Computed values

| compound | case | theory | remark | distance from the attacked Mg to the leaving O [Å] | distance from the attacked Mg to the molecule's N [Å] | distance from the molecule's N to the transferred H [Å] | distance from the leaving O to the transferred H [Å] |
|---|---|---|---|---|---|---|---|
| vitreous MgSiO₃ | reaction Mg-O + NH3 → Mg-NH2 + H-O of one molecule with one Mg-O bond, one representative 2.19 Å Mg–O bond, attacked Mg bonded to 6 O, leaving O bonded to 1 Si and 3 Mg at 90°, 90° and 99° to the bond, product state | r²SCAN+rVV10 | a learned potential made the glass; other bonds change too | 3.54 | 2.08 | 4.88 | 0.98 |